Calculated properties

PrNi4B (P6/mmm, no. 191) was studied in r2SCAN, where its rigidity modulus equals 75 GPa and its Young modulus equals 196 GPa.
Within r²SCAN+rVV10, Ba4Ti2O7(O2) (Pmma, no. 51) is found to have a volume per atom of 15 A^3/atom.
Within r2SCAN, AcGe3(101) (I4/mmm, no. 139) is found to have a specific surface energy of 0.7 J/m².
Within HSE06, Ca3Ga2Hf2SiO12 (I41/acd) is found to have a calculated electronic band gap of 5.8 eV.
Within r2SCAN, LiY2Sc3Si2Te (I4/mmm) is found to have an E_form of -0.8 eV atom⁻¹.
Mn8Ge (I4/mmm, no. 139) was studied in r2SCAN, where its theoretical density equals 6.60 g/cm^3, its signed distance to the hull of all other phases (positive above) equals 31 meV/atom, its atomization energy per atom equals 3.34 eV atom⁻¹ and its density of states at the Fermi level equals 0.56 per eV per atom.
Within r²SCAN, against HSE06's band edges, a Pd dopant on an Ag site (Pd_Ag) in Ag3ScSb2S6 (R-3, no. 148) is found to have an acceptor level position above Ev of 0.39 eV, a distance of the deepest charge transition level from the closer band edge of 0.39 eV, a defect-related photoluminescence (PL) peak energy of 1.45 eV and a defect capture barrier Eb (classical) of 2.17 eV.
Within r²SCAN+U, Ni3O4 (Cmmm, no. 65) is found to have a volume per atom of 10 A^3/atom.